With BLYP, we obtain for Bi7Sb (space group R3m, #160) (uniaxially strained by -2% along [0001]) (remark: doubtful: it relaxed to a cell whose proportions differ from the given one's by over 8%) a strain-induced change in total energy of 0.388 meV/atom and an applied uniaxial stress (σ > 0 for tension) of -0.179 GPa. With HSE06@PBE, we obtain for a 2D sheet of ZrPtS2Se2 (biaxial in-plane strain ε = +0.75%) (remark: doubtful) an ionization potential of 5.92 eV.